Si2Se, S_Se center in a sheet, 1 in 16 by LDA (remark: doubtful: it includes the strain energy of another functional's geometry) → substitution energy -0.42 eV
In2Al2PSb3 (space group P1), As_Sb center (site 1 of 3), 1 in 12 by r²SCAN → substitution energy -0.36 eV
Cs2PtP2 (space group C2/c), As_P center, 1 in 12 by MACE-MPA-0 (machine-learned potential) → substitution energy 0.00 eV
Ba2FeTaO6 (space group Fm-3m), Sn_Fe center, 1 in 4 by r²SCAN (remark: not the ground state; doubtful: the run may have ended in a false, metastable or unconverged electronic or spin state) → substitution energy -0.15 eV
In5GaSe3S3 (space group P3m1), Si substituting for Ga, 1 in 4 by LDA (remark: doubtful: it includes the strain energy of another functional's geometry) → substitution energy 1.64 eV
Ti4AuIn3 (space group P4/mmm), Sn_In center (site 2 of 2), 1 in 12 by r2SCAN+SOC (remark: doubtful: it includes the strain energy of another functional's geometry) → substitution energy -0.03 eV
BaCaCdSb2 (space group Cmc21), Ag_Cd center, 1 in 6 by LDA (remark: doubtful: it includes the strain energy of another functional's geometry) → substitution energy 0.47 eV
hexagonal YGaO3 (space group P63cm), Mn_Ga center, 1 in 6 by optPBE-vdW → substitution energy 0.27 eV
A15 Cr3Ge, Cd_Ge center, 1 in 8 by GGA-PBEsol → substitution energy 2.97 eV
RbUO3 (space group Pm-3m), K substituting for Rb, 1 in 8 by GGA-PBEsol → substitution energy -0.08 eV
In3GaAl3P7 (space group R3m), Sn_In center (site 1 of 3), 1 in 9 by MACE-MPA-0 (machine-learned potential) → substitution energy 0.51 eV
Ga6AlAsSb6 (space group Imm2), Ge_Sb center (site 3 of 3), 1 in 12 by PET-MAD-S 1.6 (machine-learned potential) → substitution energy 0.57 eV
Mn4As6S3 (space group R3m), Si_As center (site 2 of 4), 1 in 12 by SevenNet-l3i5 (machine-learned potential) → substitution energy -0.20 eV
rhombohedral perovskite LaAlO3, Ga_Al center, 1 in 8 by GGA-PBEsol → substitution energy 3.26 eV
anorpiment (As2S3), Br_S center (site 5 of 6), 1 in 24 by r2SCAN+D3(BJ) → substitution energy 0.44 eV
Pu4As3P (space group Pm-3m), Zn substituting for P, 1 in 4 by GGA-PBEsol → substitution energy 3.09 eV